compound, space group, functional, result
Sc2BiP, R-3m, r²SCAN, Sc-site V_zz -0.09 ×10²¹ V/m²; quadrupole asymmetry parameter for scandium 0.00; Sc NQCC (absolute value) 0.473 MHz; highest zero-field quadrupole resonance frequency of the Sc nuclei 0.101 MHz; Bi-site V_zz -16.2 ×10²¹ V/m²; quadrupole asymmetry parameter for bismuth 0.00
CsRbGeO3, C2/m, r²SCAN, Cs-site V_zz 4.03 ×10²¹ V/m²; quadrupole asymmetry parameter for cesium 0.38; Cs NQCC (absolute value) 0.334 MHz; highest zero-field quadrupole resonance frequency of the Cs nuclei 0.071 MHz; Rb-site V_zz -3.50 ×10²¹ V/m²; quadrupole asymmetry parameter for rubidium 0.20
In2Mo2O7(SeO3)2·H2O, C2/c, r²SCAN, In-site V_zz -3.07 ×10²¹ V/m²; quadrupole asymmetry parameter for indium 0.17; In NQCC (absolute value) 57.4 MHz; highest zero-field quadrupole resonance frequency of the In nuclei 9.54 MHz; Mo-site V_zz -11.9 ×10²¹ V/m²; quadrupole asymmetry parameter for molybdenum 0.89
ZnMnCr2O6, R3, r2SCAN+U, Zn-site V_zz 4.21 ×10²¹ V/m²; quadrupole asymmetry parameter for zinc 0.00; Zn NQCC (absolute value) 12.4 MHz; highest zero-field quadrupole resonance frequency of the Zn nuclei 3.72 MHz; Mn-site V_zz 0.53 ×10²¹ V/m²; quadrupole asymmetry parameter for manganese 0.00
La5Ru2Pt, I4/mcm, r²SCAN, Ru-site V_zz -5.88 ×10²¹ V/m²; quadrupole asymmetry parameter for ruthenium 0.32; Ru NQCC (absolute value) 65.4 MHz; highest zero-field quadrupole resonance frequency of the Ru nuclei 19.2 MHz
wurtz-stannite Ag2ZnSiS4, -, r²SCAN, Si-site V_zz 0.43 ×10²¹ V/m²; quadrupole asymmetry parameter for silicon 0.90
ordered Sc0.25Ga0.75N, Cm, r²SCAN, Sc-site V_zz 1.51 ×10²¹ V/m²; quadrupole asymmetry parameter for scandium 0.98; Sc NQCC (absolute value) 8.03 MHz; highest zero-field quadrupole resonance frequency of the Sc nuclei 1.54 MHz
HfTiO4, I41/a, r²SCAN, Hf-site V_zz 1.54 ×10²¹ V/m²; quadrupole asymmetry parameter for hafnium 0.00; Hf NQCC (absolute value) 125 MHz; highest zero-field quadrupole resonance frequency of the Hf nuclei 26.9 MHz; Ti-site V_zz 6.67 ×10²¹ V/m²; quadrupole asymmetry parameter for titanium 0.00
NbVW14, Cmmm, r²SCAN, Nb-site V_zz 0.68 ×10²¹ V/m²; quadrupole asymmetry parameter for niobium 0.54; Nb NQCC (absolute value) 5.28 MHz; highest zero-field quadrupole resonance frequency of the Nb nuclei 0.859 MHz; V-site V_zz -1.03 ×10²¹ V/m²; quadrupole asymmetry parameter for vanadium 0.56
FeNiPd4, C2/m, r²SCAN, Fe-site V_zz 3.96 ×10²¹ V/m²; quadrupole asymmetry parameter for iron 0.14; Ni-site V_zz -3.07 ×10²¹ V/m²; quadrupole asymmetry parameter for nickel 0.59; Ni NQCC (absolute value) 12.0 MHz; highest zero-field quadrupole resonance frequency of the Ni nuclei 6.34 MHz
SrAu3Zn, I4mm, r²SCAN, Sr-site V_zz -0.24 ×10²¹ V/m²; quadrupole asymmetry parameter for strontium 0.00; Sr NQCC (absolute value) 1.77 MHz; highest zero-field quadrupole resonance frequency of the Sr nuclei 0.296 MHz; Zn-site V_zz -2.83 ×10²¹ V/m²; quadrupole asymmetry parameter for zinc 0.00
Rb2GdYS4, P-3m1, r2SCAN+rVV10, Rb-site V_zz -7.14 ×10²¹ V/m²; quadrupole asymmetry parameter for rubidium 0.00; Rb NQCC (absolute value) 23.0 MHz; highest zero-field quadrupole resonance frequency of the Rb nuclei 11.5 MHz; Gd-site V_zz 4.39 ×10²¹ V/m²; quadrupole asymmetry parameter for gadolinium 0.01